Calculated properties

At the r2SCAN + spin-orbit coupling level, tetragonal Zr2VAl in No. 123 shows a μ_orb of Zr (spins ∥ c) of -0.009 μ_B and an orbital moment per Zr atom (M ∥ a) of -0.009 μ_B.
According to DFT-r2SCAN, CuAuF6 in R-3 (at 300 K) has a third-order anharmonic force in classically sampled thermal configurations as a percent of the harmonic force of 22, a 100 × τ_4ph⁻¹/τ_total⁻¹ for heat-carrying modes of 7 and a Wigner coherence term as a percentage of total κL of 6.
According to DFT-r2SCAN, tetragonal Rh5Pt in No. 123 has a principal EFG component Vzz at the Pt site of 1.99 ×10²¹ V/m² and a quadrupole asymmetry parameter for platinum of 0.00.
At the r2SCAN+rVV10 level, BaPdPtSb2 in I4/mmm shows a quadrupole asymmetry parameter for palladium of 0.25.
At the r2SCAN + spin-orbit coupling level, CaMgMnO4F in C2/c shows an orbital contribution to the Mn magnetic moment with spins oriented along [1 0 −0.44] of -0.020 μ_B.
At the HSE06 + spin-orbit coupling level, electrons in monoclinic Sb2Te5 in No. 12 shows a Seebeck coefficient (1e+21 cm⁻³ doping, 300 K) of -35 μV K⁻¹.
According to DFT-r2SCAN, rhombohedral Mg2Ir3Ge in No. 166 has a principal EFG component Vzz at the Ir site of -26.2 ×10²¹ V/m² and a quadrupole asymmetry parameter for iridium of 0.07.
According to DFT-r2SCAN, Ba2Sr3Au2 in C2/m has a principal EFG component Vzz at the Ba site of -5.96 ×10²¹ V/m², a quadrupole asymmetry parameter for barium of 0.89, a magnitude of the Ba quadrupole coupling constant of 34.0 MHz, a frequency of the uppermost Ba NQR line of 19.1 MHz, a principal EFG component Vzz at the Au site of 9.42 ×10²¹ V/m² and a quadrupole asymmetry parameter for gold of 0.62.
At the r2SCAN+rVV10 with HSE06 band edges level, eulytite-type Bi4Ge3O12(100) on a tetragonal SrO2(001) substrate (remark: this method missed its lab check) shows a conduction-band offset (Bi4Ge3O12 minus SrO2) of -1.59 eV.
At the HSE06 + spin-orbit coupling level, electrons in tetragonal SrCu2O2 in No. 141 shows a Seebeck coefficient (1e+18 cm⁻³ doping, 300 K) of -367 μV K⁻¹, a Seebeck coefficient (1e+19 cm⁻³ doping, 300 K) of -184 μV K⁻¹, a Seebeck coefficient (1e+20 cm⁻³ doping, 300 K) of -80 μV K⁻¹ and a Seebeck coefficient (1e+21 cm⁻³ doping, 300 K) of -49 μV K⁻¹.
At the DFT-r2SCAN level, hexagonal Nb4AuInC2 in No. 187 shows a principal EFG component Vzz at the Au site of -35.4 ×10²¹ V/m², a quadrupole asymmetry parameter for gold of 0.00, a magnitude of the Au quadrupole coupling constant of 469 MHz and a frequency of the uppermost Au NQR line of 234 MHz.
According to DFT-r2SCAN, the 193Ir Mössbauer spectrum of hexagonal Sc3IrPd2Sn3 in No. 189 has a Mössbauer quadrupole splitting of iridium of 4.08 mm/s, a principal EFG component Vzz at the Ir site of 26.5 ×10²¹ V/m² and a quadrupole asymmetry parameter for iridium of 0.00.
At the HSE06 + spin-orbit coupling level, an AlAs/In0.375Al0.4375Ga0.1875P heterostructure on a (001) GaAs substrate shows a conduction-band offset (In0.375Al0.4375Ga0.1875P minus AlAs) of 0.063 eV.
According to DFT-HSE06, holes in monoclinic Nd2O2(O2) in No. 12 has a largest ratio of power factor to scattering time at 300 K of 17 ×10¹⁰ W/(m K² s), a largest ratio of power factor to scattering time at 600 K of 41 ×10¹⁰ W/(m K² s) and a largest ratio of power factor to scattering time at 900 K of 50 ×10¹⁰ W/(m K² s).
According to DFT-HSE06, interstitial Pt in PtS2 in R-3m (remark: further charges may be stable) has a trap level Et − Ev (+2/+1) of 0.98 eV, a trap depth Ec − Et (+2/+1) of 1.10 eV, a trap level Et − Ev (+1/0) of 1.31 eV and a trap depth Ec − Et (+1/0) of 0.76 eV.
At the DFT-r2SCAN level, Cu2HgS in I-42d shows a magnitude of the Hg quadrupole coupling constant of 31.7 MHz and a frequency of the uppermost Hg NQR line of 15.9 MHz.